Computed values

cubic ordered Mg0.75Zn0.25O (Pm-3m, No. 221) by DFT (r2SCAN) -> splitting of the top two valence bands 0.00 eV
antarcticite (CaCl2·6H2O) by r2SCAN+rVV10 -> splitting of the top two valence bands 0.00 eV
rhombohedral LuFrPo2 (R-3m, No. 166) by r2SCAN+rVV10 -> splitting of the top two valence bands 0.00 eV
monoclinic Ba2P6O17 (P21/c, No. 14) by DFT (r2SCAN) -> splitting of the top two valence bands 0.00 eV
orthorhombic BeK2H4 (Pnma, No. 62) by DFT (r2SCAN) -> splitting of the top two valence bands 0.00 eV
trigonal InFeCsH6 (P312, No. 149) by DFT (r2SCAN) -> splitting of the top two valence bands 0.06 eV
RbNa2LiH4 (Cmcm) by DFT (r2SCAN) -> splitting of the top two valence bands 0.00 eV
triclinic Na2H4Te2O7 (P-1, No. 2) by DFT (r2SCAN) -> splitting of the top two valence bands 0.07 eV
orthorhombic PdK2Br2Cl2 (Cmmm, No. 65) by r2SCAN+rVV10 -> splitting of the top two valence bands 0.25 eV
frankdicksonite (barium fluoride) by DFT (r2SCAN) -> splitting of the top two valence bands 0.00 eV
C11H13ON4Cl (P1) by r2SCAN+rVV10 -> splitting of the top two valence bands 0.08 eV
monoclinic Mo7Cs2O22 (C2/c, No. 15) by DFT (r2SCAN) -> splitting of the top two valence bands 0.00 eV
K3SbS3 (P213) by r2SCAN+rVV10 -> splitting of the top two valence bands 0.00 eV
hexagonal promethium sesquioxide by DFT (r2SCAN) -> splitting of the top two valence bands 0.24 eV
weissbergite (thallium antimony sulfide) by r2SCAN+rVV10 -> splitting of the top two valence bands 0.22 eV
NaMo6Cl13 (P-1) by r2SCAN+U+rVV10 -> splitting of the top two valence bands 0.00 eV